Computed values

With r²SCAN+D3(BJ), we obtain for a sheet of Zr2SSeTe2 (space group Pm) (1 layer) an electron affinity of 4.9 eV. Calculations on the (001) surface of RuSeTe (space group No. 14) (12.3 Å slab) with hybrid DFT (HSE06) yield an electron affinity of 3.8 eV. With DFT-LDA, we obtain for the (100) surface of Al$_3$PAs$_2$ (space group No. 119) (7.9 Å slab) an electron affinity of 4.6 eV. Calculations on the (11$\bar{2}$0) surface of Pb$_2$CdSeTe$_2$ (space group No. 156) (10.9 Å slab) with MS1 yield an electron affinity of 3.8 eV. Calculations on the (11$\bar{2}$0) surface of barium hexafluoronickelate(IV) (space group No. 166) (11.0 Å slab) with SG4 yield an electron affinity of 7.0 eV. Calculations on the (010) surface of Rb$_2$TiBr$_4$I$_2$ (space group No. 12) (3.7 Å slab) with hybrid DFT (HSE06) yield an electron affinity of 4.2 eV. With DFT (PBEsol), we obtain for the (100) surface of In3Ga2P5 (space group C2) (13.5 Å film) an electron affinity of 3.6 eV. Calculations on the (010) surface of durangite (NaAlAsO$_4$F) (8.5 Å slab) with N12-SX yield an electron affinity of 3.5 eV. With hybrid DFT (HSE06), we obtain for the (110) surface of RbBaHgBi (space group No. 216) (5.9 Å slab) an electron affinity of 1.8 eV. With DFT-LDA, we obtain for a (010) slab of La$_2$OS$_2$ (thickness: approx. 8 Å, indexing: ordered cell, substitution: Te for outermost S) an electron affinity of 3.9 eV. With hybrid DFT (HSE06), we obtain for the (010) surface of ordered MgPbSe$_{1.5}$Te$_{0.5}$ (space group No. 1) (8.3 Å slab) an electron affinity of 3.3 eV. Calculations on the (110) surface of MgPb$_4$Se$_5$ (space group No. 12) (12.0 Å slab) with hybrid DFT (HSE06) yield an electron affinity of 3.3 eV. Calculations on the (001) surface of KInS (space group No. 63) (9.0 Å slab) with DFT-LDA yield an electron affinity of 2.8 eV. Calculations on the (101) surface of SrGaAlSe4 (space group P4/nbm) (4.8 Å film) with hybrid DFT (HSE06) yield an electron affinity of 3.0 eV. Calculations on the (100) surface of ordered Ba$_{0.5}$Sr$_{0.5}$WO$_4$ (space group No. 119) (3.9 Å slab) with DFT (PBEsol) yield an electron affinity of 2.5 eV. Calculations on the (11$\bar{2}$0) surface of KScSe$_2$ (space group No. 164) (13.7 Å slab) with LAK yield an electron affinity of 2.8 eV.